Computed values

compound & symmetry & method & result & measured \\
\hline
EuRuIn5 & P4/mmm & r²SCAN & mass density 8.32 g/cc; energy relative to competing phases 42 meV atom⁻¹; cohesive energy 3.30 eV/atom; Fermi-level density of states 0.56 per eV per atom & - \\
Y2Ni4Ga3 & Cmce & r²SCAN & mass density 7.43 g/cc; energy relative to competing phases 51 meV atom⁻¹; cohesive energy 4.47 eV/atom; Fermi-level density of states 0.54 per eV per atom & - \\
monoclinic Bi$_{4}$Pb$_{7}$Se$_{13}$ & C2/m, monoclinic & r2SCAN+rVV10 & mass density 7.87 g/cc; energy relative to competing phases 6 meV atom⁻¹; cohesive energy 3.36 eV/atom & density = 8.06 g/cm³ (monoclinic, single crystal, 100 K, X-ray density) \\
Fe3Co4Ge2 & P-3m1 & r²SCAN & mass density 8.74 g/cc; energy relative to competing phases 34 meV atom⁻¹; cohesive energy 4.67 eV/atom; Fermi-level density of states 0.53 per eV per atom & - \\
monoclinic In$_{3}$SbTe$_{3}$ & Cm, monoclinic & r2SCAN+rVV10 & mass density 5.60 g/cc; energy relative to competing phases 29 meV atom⁻¹; cohesive energy 2.95 eV/atom & - \\
hexagonal Ba$_{3}$BO$_{3}$As & P6$_{3}$/mmc, hexagonal & r2SCAN+rVV10 & mass density 4.99 g/cc; energy relative to competing phases -43 meV atom⁻¹; cohesive energy 5.65 eV/atom & - \\
trigonal Ba$_{24}$Pt$_{3}$Ti$_{20}$O$_{72}$C & P3m1, trigonal & r²SCAN & mass density 6.15 g/cc; energy relative to competing phases 27 meV atom⁻¹; cohesive energy 6.24 eV/atom & - \\
NaCl-type scandium monosulfide & - & r2SCAN+rVV10 & mass density 3.65 g/cc; energy relative to competing phases 14 meV atom⁻¹; cohesive energy 5.78 eV/atom; Fermi-level density of states 0.50 per eV per atom & density = 3.59 g/cm³ (pycnometry) \\
holmium copper silicide Ho₂CuSi₃ & #69 & r²SCAN & mass density 7.23 g/cc; energy relative to competing phases -41 meV atom⁻¹; Fermi-level density of states 0.25 per eV per atom & - \\
hexagonal Tl$_{2}$Se$_{3}$ (thallium(III) selenide) & P6$_{1}$, hexagonal & r²SCAN & mass density 6.81 g/cc; energy relative to competing phases 84 meV atom⁻¹; cohesive energy 2.57 eV/atom & - \\
Cu3O2(BO3) & P21/c & r²SCAN & mass density 5.18 g/cc; energy relative to competing phases 24 meV atom⁻¹; cohesive energy 4.78 eV/atom & - \\
YAgAl2 & Cmcm & r²SCAN & mass density 5.28 g/cc; energy relative to competing phases 48 meV atom⁻¹; cohesive energy 3.97 eV/atom; Fermi-level density of states 0.39 per eV per atom & - \\
cubic Ga$_{8}$SbAs$_{7}$ & F$\bar{4}$3m, cubic & r2SCAN+rVV10 & mass density 5.38 g/cc; energy relative to competing phases 19 meV atom⁻¹; cohesive energy 3.42 eV/atom & - \\
tetragonal SnNi$_{6}$TeSe & I4mm, tetragonal & r2SCAN+rVV10 & mass density 8.81 g/cc; energy relative to competing phases 16 meV atom⁻¹; cohesive energy 4.44 eV/atom; Fermi-level density of states 0.55 per eV per atom & - \\
hexagonal WTaN$_{2}$ & P$\bar{6}$m2, hexagonal & r²SCAN & mass density 15.58 g/cc; energy relative to competing phases 209 meV atom⁻¹; cohesive energy 7.10 eV/atom; Fermi-level density of states 0.41 per eV per atom & - \\
monoclinic BiY$_{3}$S$_{6}$ & P2$_{1}$/m, monoclinic & r2SCAN+rVV10 & mass density 4.68 g/cc; energy relative to competing phases 21 meV atom⁻¹; cohesive energy 5.32 eV/atom & - \\